Simulation summary

| Crystal | System | Functional | Remark | Result |
|---|---|---|---|---|
| otherwise H-covered Si(110) | band of the Si-Cl stretch of Cl bonded to Si (one mode per cell) at the reacting site before the step SiH2Cl* → SiH* + HCl(g) (at two bonded surface atoms (Ge-SiH2Cl and Ge-H)), 1.3 nm² cell | PBEsol | not checked against measurements | infrared intensity (per cell, field normal to the surface) 29 km/mol |
| alpha-cristobalite SiO$_2$ (101) surface carrying 4.9 × 10¹⁴ single silanols/cm² | band of the symmetric C-H stretch of CH2 bonded to two C (mixed with the symmetric C-H stretch of CH3 bonded to C; one mode per cell) at the reacting site after the step O-H* + Si(nPr)Cl3 → O-Si(nPr)Cl2* + HCl, 1.6 nm² per periodic cell | r²SCAN+rVV10 | not checked against measurements; the product may have lower forms | infrared intensity (per cell, field normal to the surface) 8.7 km/mol |
| NH$_2$/NH-terminated β-Si$_3$N$_4$(0001) (6.0 NH$_2$ nm⁻², 6.0 NH nm⁻²) | band of the N-H stretch of hydrogen-bonded NH2 bonded to two Si (the higher in wavenumber of 2 such; one mode per cell) at the reacting site after the step N-H* + MoF6 → N-MoF5* + HF, 1.5 nm² per periodic cell | PBEsol | not checked against measurements; the product may have lower forms | infrared intensity (per cell, field normal to the surface) 180 km/mol |
| pristine m-HfO$_2$($\bar{1}$11) surface | band of the Mo-O stretch of O bonded to Hf and Mo (the higher in wavenumber of 2 such; one mode per cell) at the reacting site after the step MoO2Cl2 → MoO2Cl* + Cl*, 1.3 nm² per periodic cell | PBEsol | not checked against measurements; the product may have lower forms; rough, from few k-points | infrared intensity (per cell, summed over both in-plane directions) 290 km/mol |